Computed values

LiCsTeBr5Cl in P1
functional: PBEsol
density: 3.525 g/cm³
mean distance to the nearest neighbour: 2.717 Å
lattice constant a: 6.841 Å
lattice constant b: 6.867 Å
lattice constant c: 8.032 Å
mean distance from Cl to its 2 nearest neighbours: 2.533 Å

AlCu3Ni4 in I4/mmm, (100)-oriented surface, thickness t = 9.0 Å
functional: r2SCAN
density of states within about 0.2 eV of the Fermi level: 0.678 states/eV per atom